Sc2BiSe [R-3m], (10-10) surface, 5.7 Å film; r2SCAN meta-GGA; electronic DOS in a window of about ±0.2 eV centered on the Fermi energy: 0.588 states/eV per atom
Cd4S3Se [Cm]; Stillinger-Weber (force field); average volume per atom: 25.5 Å³/atom
AuAsO3(100) surface [No. 12], 4.8 Å thin film; HLE17; IP: 8.07 eV
CdHgZn3Se5 [Cm]; HSE06 hybrid DFT; median optical transition energy E_med: 5.932 eV
Ru2Ni5Ge2Si2 [P3m1], Cu substituting for Ni (next to 1 Ge, 3 Ni, 6 Ru and 4 Si), 1 in 15; v2-sregTM; electronic DOS in a window of about ±0.4 eV centered on the Fermi energy: 0.529 states/eV per atom
Cs2KMoF6 [No. 225], Ra-for-Cs substitution, 1 in every 6 substituted; DFT (PBEsol) (remark: doubtful: the cell isn't fully relaxed); total spin moment ms of the cell: 8 μB; max. atomic spin moment ms: 1.866 μB
CaZnCdTeO6 [R3]; SevenNet-0 (machine-learned potential); formation energy per atom: -1.60 eV per atom
CoCu3Al(110) surface [No. 107], 5.6 Å thin film; DFT (PBEsol); mean distance to the closest neighbouring atom: 2.434 Å; z_max − z_min of the slab's atomic positions: 4.290 Å; shortest nearest-neighbor distance: 2.391 Å
ordered GaP0.5As0.5 [No. 11], neutral missing Ga atom (next to 1 As, 1 Ga and 2 P), 32-atom host supercell, chemical potentials taken from the elemental phases; HSE06 hybrid DFT (remark: doubtful: it includes the strain energy of another functional's geometry); formation energy: 3.08 eV
MAX-phase Ti2GaN, Co-for-Ga substitution, 1 in every 8 substituted; r2SCAN+rVV10; ΔE_sub: 1.74 eV
CuMoO4-III, H-for-O substitution (next to 1 Mo), 1 in every 16 substituted; r2SCAN meta-GGA (remark: not the ground state); ΔE_sub: 2.64 eV
ordered Mg0.5Cd0.5Te(010) surface [No. 8], 9.2 Å thin film; BLYP (remark: doubtful: it includes the strain energy of another functional's geometry); γ_surf: 0.23 J/m2